{"compound": "amorphous InGaZnO4 of low density (4.75 g/cm³)", "system": "In atom (bonded to 4 O; 3.90 Å from the defect) at interstitial H (charge -1; as H on metal; nearest metals Ga at 1.6 Å, Zn at 2.1 Å, Ga at 3.2 Å, Zn at 3.4 Å and In at 3.7 Å)", "method": "r2SCAN", "remark": "such values missed their lab check, which had only other elements; a learned potential made the glass; usually not the lowest form at this charge", "¹¹⁵In NQCC (C_Q) [MHz]": 182, "quadrupolar asymmetry parameter ηQ": 0.43}
{"compound": "amorphous In-Ga-Zn oxide (In:Ga:Zn = 3:1:2)", "system": "In atom (bonded to 5 O; to 6 O without the defect; 3.69 Å from the defect) at interstitial H (charge -1; as a hydroxyl; nearest metals Zn at 2.3 Å, In at 2.4 Å, In at 2.7 Å, In at 2.8 Å and In at 3.0 Å)", "method": "r2SCAN", "remark": "such values missed their lab check, which had only other elements; a learned potential made the glass; metals trap two of the electrons, and in HSE06 such forms are almost never as stable as charge +1; includes a lasting rearrangement of the glass", "¹¹⁵In NQCC (C_Q) [MHz]": 151, "quadrupolar asymmetry parameter ηQ": 0.36}